Simulation summary

Crystal; Space group; System; Method; Remark; WF [eV]
YbPt2B; P6222; (11-20) surface, 3.6 Å film; r2SCAN+SOC; -; 3.7
(101) ordered Hf₀.₈Zr₀.₂Fe surface; P4/mmm, #123; t_film = 9.1 Å; DFT-PBEsol; -; 3.8
CaMgLaAg; P4mm; (110) surface, 8.0 Å film; HISS+SOC; -; 3.0
(110) Fe₂CrV surface; F4̄3m, #216; t_film = 8.0 Å; DFT-r2SCAN; doubtful; 4.8